DFT results

Compound; Space group; Case; Functional; Remark; Result; observed
AlTc2Ti3; P-3m1, trigonal; -; DFT-r2SCAN; -; E_form -0.6 eV/atom; -
Ga2Ni3Nb3 (112) surface; Cmcm, orthorhombic; no spin; DFT-r2SCAN; -; work function 4.1 eV; -
Al2Zr; Cmmm, orthorhombic; -; DFT-r2SCAN; -; compression modulus 109 GPa; -
Fe3Pd8; I4/mmm; -; DFT-r2SCAN; -; calculated electronic band gap 0.0 eV; -
L21 GaVCo2; -; -; DFT-r2SCAN; -; compression modulus 212 GPa; -
Al15WC8; P3m1, trigonal; -; DFT-r2SCAN; -; E_form 0.1 eV/atom; -
Ga2CdCl8 (010) surface; Pc, monoclinic; -; r²SCAN+rVV10; -; γ_surf 0.1 J m-2; -
ScMg2In3; Cmmm; -; DFT-r2SCAN; -; magnetic moment 0.0 Bohr magnetons per atom; -
Cu3PbO6; C2/m, monoclinic; -; DFT-r2SCAN; the magnetic order is undecided; "highest magnetic moment on any atom 0.25 μ_B; magnetization 0.00 T; absolute value of the spin polarization at EF 0.00 %; energy of the lowest non-ferromagnetic order relative to the ferromagnetic state -12 meV per magnetic atom"; -
AlLuSi; Cmcm, orthorhombic; -; DFT-r2SCAN; -; calculated electronic band gap 0.0 eV; -
DyMg2In3; P4/mmm; -; DFT-r2SCAN; -; E_form -0.3 eV/atom; -
ordered InSb0.5As0.5; P-4m2, tetragonal; Co_In; r²SCAN+rVV10, against HSE06's band edges; -; "acceptor level above the VBM 0.10 eV; deepest defect level measured from the nearest band edge 0.04 eV"; -
ordered CaSe0.2S0.8; I4/mmm, tetragonal; -; DFT-r2SCAN; -; V/N 24 A^3/atom; -
CaF2; Fm-3m, cubic; no spin; DFT-r2SCAN; -; "mass density 3.22 g/cm^3; cohesive energy per atom 5.53 eV/atom"; "CaF2 (Fm-3m): cohesive energy 1548 kJ/mol; CaF2 (fluorite, Fm-3m): density 3.2 g/cm³"
spinel Ni2GeO4; -; start: r²SCAN; G0W0@r²SCAN; -; "G₀W₀(r²SCAN) bandgap 3.65 eV; minimum direct quasiparticle gap within a single spin channel (G_0W_0, r²SCAN starting point) 3.65 eV; CBM spin splitting (G0W0, r²SCAN starting point) 0.00 eV; valence band edge spin splitting (G0W0 on r2SCAN) 0.00 eV"; -
Mn3ClF5; Cmmm, orthorhombic; -; r²SCAN+U; -; calculated electronic band gap 3.4 eV; -